First-principles data

At the HSE level, As on Ga's site with added H near the interface of Al2O3 on cation-terminated In0.5Ga0.5As(001) (3.1 Å into the In0.5Ga0.5As from interface 1, the upper cation-terminated (001) face of In0.5Ga0.5As against Al2O3) (remark: one site in one model; one charge is only metastable; the passivant doesn't stay bonded at the defect; its depth differs with its charge; this method missed its lab check) shows a transition level above valence band of In0.5Ga0.5As (+1/0) of 0.87 eV and a transition level above valence band of In0.5Ga0.5As (+1/-1) of 0.80 eV.